| Formula | Space group | System | Theory | Remark | Result |
|---|---|---|---|---|---|
| LaYO2Te | I4mm | As replacing Te (As_Te), on 1 of 5 sublattice sites | r²SCAN+D3(BJ)-ATM | - | net spin magnetization integrated over the cell 1 Bohr magnetons; maximum atom-resolved spin moment 0.426 Bohr magnetons |
| cubic perovskite TlMnCl3 | Pm-3m | Cu replacing Mn (Cu_Mn), on 1 of 6 sublattice sites | DFT-PBEsol | - | net spin magnetization integrated over the cell 4 Bohr magnetons; maximum atom-resolved spin moment 4.232 Bohr magnetons |
| ZrRhAs | F-43m | neutral Rh interstitial, 24-atom cell | DFT-PBEsol | - | net spin magnetization integrated over the cell 1 Bohr magnetons; maximum atom-resolved spin moment 0.447 Bohr magnetons |
| thortveitite-type In2Ge2O7 | - | Be replacing In (Be_In), on 1 of 6 sublattice sites | r²SCAN+rVV10 | - | net spin magnetization integrated over the cell 1 Bohr magnetons; maximum atom-resolved spin moment 0.151 Bohr magnetons |
| rutile GeO2 | P42/mnm | W substituting for Ge, 1 in 16 | DFT (LDA) | - | net spin magnetization integrated over the cell 0.071 Bohr magnetons; maximum atom-resolved spin moment 0.063 Bohr magnetons |
| SiN2 | Pa-3 | Ga substituting for N, 1 in 32 | SCAN | - | net spin magnetization integrated over the cell 2 Bohr magnetons; maximum atom-resolved spin moment 0.590 Bohr magnetons |
| EuHBr | P4/nmm | Se replacing Br (Se_Br), on 1 of 8 sublattice sites | DFT (r2SCAN) | - | net spin magnetization integrated over the cell 55 Bohr magnetons; maximum atom-resolved spin moment 6.771 Bohr magnetons |
| ordered GaP0.25As0.75 | P3m1 | neutral As vacancy (V_As) (site 1 of 6), 48-atom simulation cell | hybrid DFT (HSE06) | doubtful | net spin magnetization integrated over the cell 1 Bohr magnetons; maximum atom-resolved spin moment 0.125 Bohr magnetons |
| Ga3AlSiO8 | Cm | N replacing O (N_O) (site 6 of 8), on 1 of 16 sublattice sites | vdW-DF-cx | - | net spin magnetization integrated over the cell 0.999 Bohr magnetons; maximum atom-resolved spin moment 0.500 Bohr magnetons |
| In2GaAl3Sb6 | P-4m2 | neutral Al interstitial (Al_i), 24-atom simulation cell | DFT-PBEsol | doubtful | net spin magnetization integrated over the cell 0.218 Bohr magnetons; maximum atom-resolved spin moment 0.042 Bohr magnetons |
| tetragonal SrTiO3 | I4/mcm | Y substituting for Ti, 1 in 8 | DFT-PBEsol | doubtful: the moment doesn't fit the electron count, so bands are partly filled on this k-mesh | net spin magnetization integrated over the cell 0.746 Bohr magnetons; maximum atom-resolved spin moment 0.038 Bohr magnetons |
| GaAl6PAs6 | R3m | neutral P interstitial, 42-atom cell | r²SCAN+rVV10 | doubtful: the moment doesn't fit the electron count, so bands are partly filled on this k-mesh | net spin magnetization integrated over the cell 0.876 Bohr magnetons; maximum atom-resolved spin moment 0.248 Bohr magnetons |
| LiLa2FeO6 | R-3 | neutral La vacancy, 40-atom cell | DFT-PBEsol | not the ground state | net spin magnetization integrated over the cell 15 Bohr magnetons; maximum atom-resolved spin moment 2.152 Bohr magnetons |
| CdAl4P4Se | R3m | neutral Al vacancy (site 4 of 4), 40-atom cell | WC | - | net spin magnetization integrated over the cell 1 Bohr magnetons; maximum atom-resolved spin moment 0.246 Bohr magnetons |
| Fe4CoPtNi2 | Pmm2 | Cu replacing Fe (Cu_Fe) (next to 4 Co, 4 Fe, 2 Ni and 2 Pt), on 1 of 16 sublattice sites | DFT (r2SCAN) | - | net spin magnetization integrated over the cell 59.49 Bohr magnetons; maximum atom-resolved spin moment 3.205 Bohr magnetons |
| LiFePO4 | Cmcm | Ga replacing Fe (Ga_Fe), on 1 of 4 sublattice sites | PBEsol+SOC | - | net spin magnetization integrated over the cell 11.02 Bohr magnetons; maximum atom-resolved spin moment 3.455 Bohr magnetons; maximum magnitude of the site-projected orbital moment 0.088 Bohr magnetons |
| ordered Sn0.5Ge0.5Si2N4 | I-4 | neutral antisite Si on the N sublattice (Si_N) (next to 2 Si), 28-atom simulation cell | r²SCAN+rVV10 | - | net spin magnetization integrated over the cell 1 Bohr magnetons; maximum atom-resolved spin moment 0.195 Bohr magnetons |
| SnSb2Te4 | R-3m | Pt replacing Sn (Pt_Sn), on 1 of 4 sublattice sites | DFT-PBEsol | doubtful | net spin magnetization integrated over the cell 0.000 Bohr magnetons; maximum atom-resolved spin moment 0.000 Bohr magnetons |
| Ga2Al2NP3 | P1 | neutral P vacancy (V_P) (site 2 of 3), 32-atom simulation cell | DFT (r2SCAN) | - | net spin magnetization integrated over the cell 1 Bohr magnetons; maximum atom-resolved spin moment 0.105 Bohr magnetons |
| rocksalt MgSe | - | P replacing Mg (P_Mg), on 1 of 16 sublattice sites | DFT-PBEsol | - | net spin magnetization integrated over the cell 0.999 Bohr magnetons; maximum atom-resolved spin moment 0.304 Bohr magnetons |
| Ba2MnTe3 | Pnma | Br replacing Te (Br_Te) (site 3 of 3), on 1 of 24 sublattice sites | DFT (r2SCAN) | not the ground state | net spin magnetization integrated over the cell 39 Bohr magnetons; maximum atom-resolved spin moment 4.456 Bohr magnetons |
| GeSe | - | Al substituting for Ge in a sheet, 6.25% Al | DFT (r2SCAN) | - | net spin magnetization integrated over the cell 1 Bohr magnetons; maximum atom-resolved spin moment 0.255 Bohr magnetons |
| BaCuO6I | P312 | S substituting for O, 4.17% S | r²SCAN+D3(BJ) | - | net spin magnetization integrated over the cell 8 Bohr magnetons; maximum atom-resolved spin moment 1.012 Bohr magnetons |
| Bi2Ti4O11 | P-1 | P substituting for O (site 5 of 6), 1 in 22 | DFT (r2SCAN) | - | net spin magnetization integrated over the cell 1 Bohr magnetons; maximum atom-resolved spin moment 0.203 Bohr magnetons |
| Sr2CoMoO6 | I4/m | Ca substituting for Sr, 1 in 6 | DFT (r2SCAN) | not the ground state | net spin magnetization integrated over the cell 9 Bohr magnetons; maximum atom-resolved spin moment 2.646 Bohr magnetons |
| RbLiCd3O4 | Cm | neutral antisite Li on the Cd sublattice (Li_Cd) (site 3 of 3), 27-atom simulation cell | TM | - | net spin magnetization integrated over the cell 1 Bohr magnetons; maximum atom-resolved spin moment 0.336 Bohr magnetons |
| La2ScTaO7 | Imma | Cd replacing Sc (Cd_Sc), on 1 of 4 sublattice sites | DFT (r2SCAN) | - | net spin magnetization integrated over the cell 1 Bohr magnetons; maximum atom-resolved spin moment 0.276 Bohr magnetons |
| ordered Cs0.5Rb0.5NaS | P4mm | neutral Na vacancy (V_Na), 48-atom simulation cell | hybrid DFT (HSE06) | doubtful | net spin magnetization integrated over the cell 1 Bohr magnetons |
| LiUO3 | R3c | Hg substituting for Li, 1 in 8 | PBEsol+SOC | doubtful | net spin magnetization integrated over the cell 4.905 Bohr magnetons; maximum atom-resolved spin moment 0.714 Bohr magnetons; maximum magnitude of the site-projected orbital moment 1.046 Bohr magnetons |
| trirutile Ta2VO6 | - | Ni replacing vanadium (Ni_V), on 1 of 4 sublattice sites | DFT (r2SCAN) | not the ground state | net spin magnetization integrated over the cell 10.96 Bohr magnetons; maximum atom-resolved spin moment 2.205 Bohr magnetons |
| Ba2LaTaO6 | R-3 | Pt substituting for Ta, 1 in 4 | DFT-PBEsol | - | net spin magnetization integrated over the cell 1 Bohr magnetons; maximum atom-resolved spin moment 0.372 Bohr magnetons |
| LiInPb2O6 | R3 | Hg replacing In (Hg_In), on 1 of 4 sublattice sites | DFT (LDA) | doubtful: a missing or small moment may come from starting with too little spin, or none | net spin magnetization integrated over the cell 0.000 Bohr magnetons; maximum atom-resolved spin moment 0.000 Bohr magnetons |